Within PET-OMat-S (machine-learned potential), trigonal InCd₅Pd₂ (space group P3m1, no. 156) (remark: doubtful: the cell and its end members may not have kept one structure) is found to have a formation energy referenced to the Cmcm phases of PdIn₃ and PdCd₃ of -11.94 meV/atom.